Calculated properties

## Ba2HoReO6 (space group Fm-3m)
r2SCAN results
modulus of the oxygen nuclear quadrupole coupling e²Qq/h: 1.38 MHz
highest nuclear quadrupole resonance frequency of oxygen: 0.412 MHz

## SiPBr (space group Pmn21)
r2SCAN+rVV10 results
modulus of the bromine nuclear quadrupole coupling e²Qq/h: 356 MHz
highest nuclear quadrupole resonance frequency of bromine: 178 MHz

## BaCuAl2 (space group R3m)
r2SCAN results
modulus of the copper nuclear quadrupole coupling e²Qq/h: 15.6 MHz
highest nuclear quadrupole resonance frequency of copper: 7.79 MHz

## Ti3Zn2Ga2 (space group Cmmm)
r2SCAN results
modulus of the gallium nuclear quadrupole coupling e²Qq/h: 31.5 MHz
highest nuclear quadrupole resonance frequency of gallium: 16.1 MHz